First-principles data

| crystal | space group | system | functional | remark | static dielectric constant | experimental value |
|---|---|---|---|---|---|---|
| cubic BN | - | - | DFT (PBEsol) | - | 6.8 | static permittivity 7.1 (cubic, 300 K, IR reflectivity) |
| rock-salt MgSe | Fm-3m, No. 225 | +3.6% shear strain between [110] and [001] | DFT (PBEsol) | - | 17.5 | - |
| MgGeN2 | R-3m, No. 166 | - | DFT (PBEsol) | - | 22.1 | - |
| Cu2InGaO4 | R-3m, No. 166 | - | DFT (PBEsol) | doubtful | 10.1 | - |
| Y2ScInN4 | R-3m | - | DFT (PBEsol) | - | 52.1 | - |
| NaLi3Br4 | Pm-3m | - | DFT (PBEsol) | doubtful | 17.5 | - |
| Cd3PbF8 | Pm-3m, No. 221 | - | DFT (PBE) | - | 12.7 | - |
| Rb6Te2Se | Immm | - | DFT (PBEsol) | - | 6.1 | - |
| MgZn2S2Se | I-4m2, No. 119 | - | DFT (PBEsol) | - | 8.6 | - |
| cubic K3Sb | Fm-3m | - | DFT (PBEsol) | doubtful | 18.7 | - |
| B4P3N | P-43m | - | DFT (PBE) | doubtful | 9.7 | - |
| ordered Sc0.5In0.5N | R3m, No. 160 | - | DFT (PBEsol) | - | 12.7 | - |
| cubic BAs | F-43m | - | DFT (PBEsol) | - | 9.9 | - |
| GaB2N2P | I-4m2, No. 119 | - | DFT (LDA) | doubtful | 11.1 | - |
| Cd2ZnTe3 | I-4m2, No. 119 | - | DFT (PBEsol) | doubtful | 12.2 | - |
| BAl2PAs2 | P3m1, No. 156 | - | DFT (PBEsol) | doubtful | 12.2 | - |